Task: estimate the r2SCAN ΔSCF result for a hydroxyl's O at interstitial H (charge -1; with two electrons trapped on metals) in amorphous In-Ga mixed oxide with a molar In-to-Ga ratio of 1:2 (remark: a learned potential made the glass; without the cell's charged background, about 0.2 eV higher per unit of positive charge; some sites may ionize in a larger cell; some sites aren't minima in HSE06; most sites include a lasting rearrangement of the glass; most sites are probably less stable than at charge +1).
Answer: average O 1s binding energy shift of 33 sites with respect to the O average in the defect-free film 0.89 eV, O 1s core-level binding energy shift relative to the O average in the defect-free film (minimum over 33 sites) 0.17 eV, ΔBE(O 1s) relative to the O mean in the defect-free film (max of 33 sites) 2.13 eV, avg. ΔBE(O 1s) (6 sites bonded to 2 Ga, vs. mean O BE of the defect-free film) 1.02 eV, avg. ΔBE(O 1s) (4 sites bonded to 2 In, vs. mean O BE of the defect-free film) 0.33 eV and mean O 1s binding-energy shift of the 4 sites coordinated by 2 In and 1 Ga, referenced to the mean for O in the defect-free film 1.00 eV

Q: What does LAK ΔSCF on r2SCAN geometries give for a random atom in non-crystalline In–Ga–Zn oxide with [In]:[Ga]:[Zn] = 3:1:1 (undefected) (remark: not checked against measurements; a learned potential made the glass)?
A: The mean O 1s binding-energy shift of the 5 sites coordinated by 2 In and 2 Zn, referenced to the mean for O in the defect-free film is -0.37 eV, the avg. ΔBE(O 1s) (9 sites bonded to 3 In, vs. mean O BE of the defect-free film) is -0.37 eV, the mean O 1s binding-energy shift of the 9 sites coordinated by 3 In and 1 Ga, referenced to the mean for O in the defect-free film is 0.30 eV, the mean O 1s binding-energy shift of the 5 sites coordinated by 3 In and 1 Zn, referenced to the mean for O in the defect-free film is -0.09 eV, the avg. ΔBE(O 1s) (6 sites bonded to 4 In, vs. mean O BE of the defect-free film) is 0.01 eV and the average Zn 2p binding energy shift of 16 sites with respect to the Zn average in the defect-free film is 0.11 eV.

Task: estimate the PBEsol ΔSCF on HSE06 geometries result for an O atom (bonded to 2 Si at 1.60 to 1.63 Å with an angle of 154°; 4.2 Å from the defect's centre; 0.3 Å into the amorphous SiO2 from the interface) at a Si vacancy with added 3 H (charge -1; 3.3 Å into the Si from the interface) in a stack of model 3 of the SiO2/Si(001) interface (remark: atoms' shifts narrowly missed their lab check; one small model of the interface).
Answer: O 1s core-level shift relative to the same atom in the defect-free structure -0.23 eV, contribution of initial-state effects to the oxygen 1s XPS shift compared with the same atom without the defect -0.26 eV and final-state component of the O 1s CLS vs. the same atom in the defect-free cell 0.03 eV

Q: What does PBEsol ΔSCF on r2SCAN+rVV10 geometries give for an O atom (bonded to C, and to Si of the surface) of intact adsorbed dicobalt hexacarbonyl tert-butylacetylene on bare NiSi (010) substrate (Pnma axes, b < a, c) (adsorbate coverage of 0.44 per nm²) (remark: not checked against measurements; the thin slab distorts; the surface is metastable, as it has a lower form; partly dissociated, with a bond stretched by over 18%; a bond of the surface opens)?
A: The ΔE_B(O 1s) + Φ(adsorbate-free surface), relative to gaseous Co2(CO)6(HC≡CtBu), O bonded to C is -2.35 eV.

Task: estimate the r2SCAN ΔSCF on HSE06 geometries result for an O atom (bonded to 3 Al at 1.78 to 1.84 Å; 2.5 Å from the defect's centre; 5.3 Å into the amorphous Al2O3 from the interface) at an O vacancy (charge 0; 5.2 Å into the amorphous Al2O3 from the interface) in a stack of amorphous Al2O3 on amorphous SiO2 (remark: atoms' shifts narrowly missed their lab check; one small model of the interface).
Answer: O 1s core-level shift relative to the same atom in the defect-free structure -0.30 eV

Task: estimate the LAK ΔSCF on r2SCAN geometries result for an O atom (neighbours Zn at 1.97 Å (which has 4 O), In at 2.10 Å (5 O), Zn at 2.10 Å (4 O), In at 2.33 Å (6 O); 1.61 Å from the defect) at an O vacancy (charge +2; the missing O was bonded to 1 In and 2 Zn; nearest metals Zn at 2.0 Å, Zn at 2.1 Å, In at 2.3 Å, Zn at 3.2 Å and In at 3.6 Å) in amorphous In-Zn mixed oxide with a molar In-to-Zn ratio of 5:1 (remark: not checked against measurements; a learned potential made the glass; without the cell's charged background, about 0.2 eV higher per unit of positive charge).
Answer: O 1s chemical shift in binding energy, referenced to the average of all O sites in the defect-free film 0.39 eV

Q: What does HSE06 ΔSCF on r2SCAN geometries give for an O atom (neighbours Ga at 1.86 Å (which has 4 O), Ga at 1.95 Å (4 O), In at 2.06 Å (6 O); 2.61 Å from the defect) at an O vacancy holding two H (charge 0; as two H on metals; the missing O was bonded to 2 In and 1 Ga; nearest metals Ga at 1.7 Å, In at 2.2 Å, In at 2.2 Å, In at 3.6 Å and Ga at 3.7 Å) in amorphous In-Ga mixed oxide with a molar In-to-Ga ratio of 1:1 (remark: not checked against measurements; a learned potential made the glass)?
A: The O 1s chemical shift in binding energy, referenced to the average of all O sites in the defect-free film is -0.30 eV.

Task: estimate the HSE06 ΔSCF on r2SCAN geometries result for Al on Y's site next to Ge on Y's site in cubic Y2O3 (Ia-3) (charge -1, on the Y site with 6 O at 2.25 to 2.33 Å and the Y site with 6 O at 2.28 Å, atom: O with 1 Al at 1.80 Å and 2 Y at 2.28 to 2.40 Å, 1.8 Å from the defect) (remark: such values missed their lab check).
Answer: O 1s core-electron binding energy shift (ΔCEBE) relative to the pristine lattice -0.79 eV

Q: What does HSE06 ΔSCF give for an O atom (bonded to 1 Si at 1.64 Å and 1 Hf at 1.96 Å with an angle of 127°; 2.0 Å into the amorphous SiO2 from the SiO2/HfO2 interface nearest the channel's upper face) in a stack of HfO2/SiO2 on strained Si0.5Ge0.5(001) lattice-matched in plane to Si (remark: atoms' shifts narrowly missed their lab check; one small model of the interface; the alloy is an ordered stand-in; a final state kept from drawing electrons into an empty level)?
A: The O 1s binding energy minus its mean inside the amorphous SiO2 on the top side of the channel is -0.70 eV.

Task: estimate the PBEsol ΔSCF on r2SCAN+rVV10 geometries result for an O atom (bonded to 3 Pt of the surface) of adsorbed atomic O on clean (111) surface of platinum (adsorbate coverage of 0.94 per nm²) (remark: not checked against measurements).
Answer: O 1s BE shift from O with 2 bonded H neighbors in H2O vapor (WF of the adsorbate-free surface added) -3.78 eV

Task: estimate the PBEsol ΔSCF on HSE06 geometries result for an O atom (bonded to 2 Zn at 1.97 to 2.04 Å, 1 Hf at 2.09 Å and 1 In at 2.17 Å; 2.1 Å from the defect's centre; 1.2 Å into the amorphous In3GaZn2O8 from the interface) at an O vacancy with added NH (charge +6; 0.7 Å into the amorphous In3GaZn2O8 from the interface) in a stack of amorphous HfO2 on amorphous In3GaZn2O8 (remark: atoms' shifts narrowly missed their lab check; one small model of the interface; includes a wider rearrangement of the stack; atoms move off their sites; the passivant doesn't stay bonded at the defect; a lower structure may be missing).
Answer: O 1s core-level shift relative to the same atom in the defect-free structure 0.74 eV, contribution of initial-state effects to the oxygen 1s XPS shift compared with the same atom without the defect 0.71 eV and final-state component of the O 1s CLS vs. the same atom in the defect-free cell 0.03 eV

Q: What does HSE06 ΔSCF on r2SCAN geometries give for a defect pair of indium on the gallium site and indium on the gallium site in beta-gallium sesquioxide (C2/m) (charge 0, on the Ga site with 6 O at 1.94 to 2.07 Å, atom: O with 2 Ga at 1.86 to 2.06 Å and 2 In at 2.16 to 2.20 Å, 2.2 Å from the defect) (remark: such values missed their lab check)?
A: The O 1s BE shift referenced to the same crystallographic site in the pristine host is -0.09 eV and the O 1s binding energy minus its site-averaged value in the defect-free lattice is 0.01 eV.

Q: What does r2SCAN ΔSCF give for an O atom (bonded to 2 Hf at 1.91 to 1.99 Å with an angle of 122°; 2.2 Å from the defect's centre; 2.3 Å into the amorphous HfO2 from the electrode's outer plane) at a Ti vacancy (in the electrode's outer plane) in a stack of Ti3AlC(001)/a-HfO2/Ti3AlC(001) stack (remark: atoms' shifts narrowly missed their lab check; one small model of the interface; the stack's own moments are left out)?
A: The O 1s core-level shift relative to the same atom in the defect-free structure is -0.41 eV.

Q: What does r2SCAN ΔSCF on HSE06 geometries give for an O atom (bonded to 1 Zn at 2.03 Å and 2 In at 2.09 to 2.10 Å; 2.6 Å from the defect's centre; 3.1 Å into the amorphous InGaZnO4 from the interface) at a Ga vacancy with added H (charge 0; 1.3 Å into the amorphous InGaZnO4 from the interface) in a stack of SiO2 on InGaZnO4 (both amorphous, model 2) (remark: atoms' shifts narrowly missed their lab check; one small model of the interface; includes a wider rearrangement of the stack; atoms move off their sites)?
A: The O 1s core-level shift relative to the same atom in the defect-free structure is -0.31 eV.

Q: What does HSE06 ΔSCF on r2SCAN geometries give for an O atom (of a hydroxyl; neighbours In at 2.15 Å (which has 6 O), In at 2.16 Å (6 O); H at 0.969 Å; 0.97 Å from the defect) at interstitial H (charge +1; as a hydroxyl; nearest metals In at 2.5 Å, In at 2.6 Å, In at 2.8 Å, Ga at 2.9 Å and In at 3.0 Å) in amorphous In-Ga oxide (In:Ga = 2:1) (remark: a learned potential made the glass; includes a lasting rearrangement of the glass; without the cell's charged background, about 0.2 eV higher per unit of positive charge)?
A: The O 1s chemical shift in binding energy, referenced to the average of all O sites in the defect-free film is 1.54 eV.

Task: estimate the r2SCAN ΔSCF result for an O atom (neighbours Ga at 1.82 Å (which has 4 O), In at 2.12 Å (6 O), In at 2.19 Å (5 O)) in non-crystalline In–Ga–Zn oxide with [In]:[Ga]:[Zn] = 1:2:1 (pristine, quenched model 8) (remark: not checked against measurements; a learned potential made the glass).
Answer: O 1s chemical shift in binding energy, referenced to the average of all O sites in the defect-free film -0.52 eV

Q: What does LAK ΔSCF on r2SCAN geometries give for an O atom (neighbours Zn at 1.99 Å (which has 4 O), Zn at 2.03 Å (4 O), In at 2.11 Å (5 O), In at 2.12 Å (5 O); 2.42 Å from the defect) at interstitial H (charge -1; as H on metal; nearest metals Zn at 1.8 Å, In at 2.0 Å, Zn at 2.6 Å, Ga at 2.8 Å and Ga at 2.9 Å) in non-crystalline In–Ga–Zn oxide with [In]:[Ga]:[Zn] = 1:3:2 (remark: not checked against measurements; a learned potential made the glass; usually not the lowest form at this charge; without the cell's charged background, about 0.2 eV higher per unit of positive charge)?
A: The O 1s chemical shift in binding energy, referenced to the average of all O sites in the defect-free film is -0.88 eV.

Task: estimate the HSE06 ΔSCF on r2SCAN geometries result for a defect pair of gallium on the silicon site and a potassium interstitial defect in alpha-quartz silicon(IV) oxide (charge 0, atom: O with 1 Si at 1.59 Å, 1 Ga at 1.85 Å and 1 K at 2.38 Å, 1.8 Å from the defect) (remark: such values missed their lab check).
Answer: O 1s core-electron binding energy shift (ΔCEBE) relative to the pristine lattice -1.27 eV

Q: What does PBEsol ΔSCF on HSE06 geometries give for an O atom (bonded to 2 Si at 1.61 to 1.63 Å with an angle of 149°; 3.4 Å from the defect's centre; 1.4 Å into the amorphous SiO2 from the interface) at an O vacancy (charge 0; 4.6 Å into the amorphous SiO2 from the interface) in a stack of monoclinic HfO2(001) on amorphous SiO2 (remark: atoms' shifts narrowly missed their lab check; one small model of the interface)?
A: The O 1s core-level shift relative to the same atom in the defect-free structure is 0.01 eV, the contribution of initial-state effects to the oxygen 1s XPS shift compared with the same atom without the defect is 0.08 eV and the final-state component of the O 1s CLS vs. the same atom in the defect-free cell is -0.07 eV.

Q: What does LAK ΔSCF on r2SCAN geometries give for an O atom (neighbours Ga at 1.84 Å (which has 4 O), Ga at 1.89 Å (3 O), In at 2.48 Å (6 O); 2.78 Å from the defect) at interstitial H (charge -1; as H on metal; nearest metals Ga at 1.6 Å, Ga at 2.9 Å, In at 3.4 Å, In at 3.4 Å and Ga at 3.5 Å) in amorphous In-Ga mixed oxide with a molar In-to-Ga ratio of 1:5 (remark: not checked against measurements; a learned potential made the glass; usually not the lowest form at this charge; without the cell's charged background, about 0.2 eV higher per unit of positive charge)?
A: The O 1s chemical shift in binding energy, referenced to the average of all O sites in the defect-free film is -0.21 eV.

Task: estimate the r2SCAN ΔSCF on r2SCAN+rVV10 geometries result for an O atom (bonded to P of the surface) of adsorbed atomic O on bare InP(110) (coverage 0.68 per nm²) (remark: not checked against measurements).
Answer: E_B(O 1s) − E_B(O 1s of O bonded to 2 H in gas-phase H2O) -5.90 eV, initial-state part of BE(O 1s) − BE(1s of O bonded to 2 H in H2O gas) -1.08 eV and final-state term of ΔBE(O 1s) vs. gas-phase H2O (reference O bonded to 2 H) -4.82 eV

Task: estimate the HSE06 ΔSCF on r2SCAN geometries result for an O atom (of a hydroxyl; neighbours Ga at 1.93 Å (which has 4 O), Zn at 2.13 Å (4 O), Zn at 2.19 Å (4 O); H at 0.993 Å; 0.99 Å from the defect) at interstitial H (charge +1; as a hydroxyl; nearest metals Zn at 2.4 Å, Ga at 2.5 Å, Zn at 2.6 Å, Ga at 2.6 Å and Zn at 2.8 Å) in amorphous Ga-Zn mixed oxide with a molar Ga-to-Zn ratio of 1:5 (remark: a learned potential made the glass; without the cell's charged background, about 0.2 eV higher per unit of positive charge).
Answer: O 1s chemical shift in binding energy, referenced to the average of all O sites in the defect-free film 2.28 eV

Task: estimate the LAK ΔSCF on r2SCAN geometries result for an O atom (neighbours Ga at 1.90 Å (which has 4 O), Zn at 1.99 Å (4 O), Zn at 2.07 Å (4 O), Zn at 2.10 Å (4 O); 2.2 Å from the defect) at an O vacancy (charge +2; the missing O was bonded to 2 Ga and 1 Zn; nearest metals Ga at 2.0 Å, Zn at 2.5 Å, Zn at 3.1 Å, Ga at 3.2 Å and Zn at 3.4 Å) in non-crystalline In–Ga–Zn oxide with [In]:[Ga]:[Zn] = 1:3:6 (remark: not checked against measurements; a learned potential made the glass; includes a lasting rearrangement of the glass; without the cell's charged background, about 0.2 eV higher per unit of positive charge).
Answer: O 1s chemical shift in binding energy, referenced to the average of all O sites in the defect-free film 0.95 eV

Q: What does RPBE ΔSCF on r2SCAN+rVV10 geometries give for an O atom (in C4CoO4; bonded to C; O-C 1.18 Å) of reacted Co2(CO)8 (split into 2 × C4CoO4 (on Co and Si)) on clean CoSi2(111) surface with Si–Co–Si trilayer termination (adsorbate coverage of 0.91 per nm²) (remark: not checked against measurements; other products may be lower)?
A: The ΔE_B(O 1s) + Φ(adsorbate-free surface), relative to the average over 6 O bonded to C in gaseous Co2(CO)8 is -3.79 eV.

Q: What does r2SCAN ΔSCF on HSE06 geometries give for an O atom (bonded to 2 Ge at 1.69 to 1.88 Å with an angle of 122°; 1.9 Å from the defect's centre; 5.3 Å into the amorphous GeO2 from the interface) at a Ge dangling bond (backed by three O) (charge -1; 3.4 Å into the amorphous GeO2 from the interface) in a stack of GeO2/Ge(001) interface (remark: atoms' shifts narrowly missed their lab check; one small model of the interface)?
A: The O 1s core-level shift relative to the same atom in the defect-free structure is -1.89 eV.

Q: What does HSE06 ΔSCF on r2SCAN+rVV10 geometries give for an O atom (in C2H3O2, which has no bond to the surface; bonded to C; accepting 2 H bonds from N; one of 2 alike) of reacted acetic acid (split into C2H3O2 (with no bond to the surface) and H (on N)) on GaN(0001) with NH3 adsorbed on a quarter of the first-layer Ga atoms and NH2 on all the others (adsorbate coverage of 0.95 per nm²) (remark: not checked against measurements; the slab has an unscreened polarization field; other products may be lower)?
A: The O 1s core-electron binding energy shift (ΔCEBE) relative to O bound to C in an isolated AcOH molecule is -3.51 eV.

Q: What does HSE06 ΔSCF give for an O atom (bonded to 3 Zr at 2.12 to 2.25 Å; 2.8 Å from the defect's centre; 4.2 Å into the amorphous ZrO2 from the interface) at an O vacancy (charge 0; 5.5 Å into the amorphous ZrO2 from the interface) in a stack of a-ZrO2-coated a-Al2O3 (remark: atoms' shifts narrowly missed their lab check; one small model of the interface)?
A: The O 1s chemical shift from the average binding energy in the bulk-like region of the amorphous ZrO2 in the absence of the defect is -0.30 eV.

Q: What does HSE06 ΔSCF give for an O atom (bonded to 1 H at 0.97 Å and 2 Al at 1.83 to 1.90 Å; bonded to the added H; 1.7 Å into the amorphous Al2O3 from the interface) at W on In's site with added H (charge +4; at the interface) in a stack of a-Al2O3/bixbyite In2O3(001) (remark: atoms' shifts narrowly missed their lab check; one small model of the interface; includes a wider rearrangement of the stack)?
A: The O 1s core-level shift relative to the same atom in the defect-free structure is 3.36 eV.

Q: What does PBEsol ΔSCF on r2SCAN+rVV10 geometries give for an O atom (bonded to C, and to Zr of the surface; accepting an H bond from O) of intact adsorbed CF3COOH on ZrO2(-111) (monoclinic, hydroxylated, bridging OH at 4.5 nm⁻²) (adsorbate coverage of 0.75 per nm²) (remark: not checked against measurements; at best metastable, as a reacted form is lower; a bond of the surface opens)?
A: The O 1s core-electron binding energy shift (ΔCEBE) relative to O bound to C in an isolated CF3COOH molecule is -3.32 eV.

Task: estimate the r2SCAN ΔSCF result for a defect pair of fluorine on the oxygen site and lanthanum on the aluminum site in alpha-aluminum(III) oxide (charge +1, atom: O with 3 Al at 1.84 to 1.92 Å and 1 La at 2.47 Å, 2.5 Å from the defect) (remark: such values missed their lab check).
Answer: O 1s core-electron binding energy shift (ΔCEBE) relative to the pristine lattice -0.05 eV, O 1s initial-state CLS vs. defect-free bulk 0.12 eV and core-hole screening component of the oxygen 1s XPS chemical shift vs. the defect-free crystal -0.17 eV

Task: estimate the HSE06 ΔSCF result for an O atom (bonded to 3 Hf at 2.03 to 2.12 Å; 2.8 Å from the defect's centre; 5.8 Å into the amorphous HfO2 from the other interface) at interstitial H (charge -1; 4.2 Å into the amorphous HfO2 from the interface) in a stack of a-HfO2-coated a-Al2O3 (remark: atoms' shifts narrowly missed their lab check; one small model of the interface; includes a wider rearrangement of the stack).
Answer: O 1s chemical shift from the average binding energy in the bulk-like region of the amorphous HfO2 in the absence of the defect -0.28 eV

Task: estimate the RPBE ΔSCF on r2SCAN+rVV10 geometries result for an O atom (bonded to C and Ru, and to Ru of the surface; O-C 1.39 Å, O-Ru 2.08 Å, O-surface Ru 2.04 Å) of intact adsorbed Ru(acac)3 on clean (0001) surface of ruthenium (adsorbate coverage of 0.63 per nm²) (remark: not checked against measurements; partly dissociated, with a bond stretched by over 18%).
Answer: O 1s BE shift from O with 2 bonded H neighbors in H2O vapor (WF of the adsorbate-free surface added) -3.79 eV